Q: What does r2SCAN+D3(BJ)+SOC give for Mg4La4Zn3CdIn4 (space group P-43m)?
A: The enthalpy of formation is -0.42 eV per atom.

Q: What does r2SCAN+rVV10 give for ZnMoO4 (space group C2/c)?
A: The hole effective mass (harmonic mean over directions) is 1.432 m0.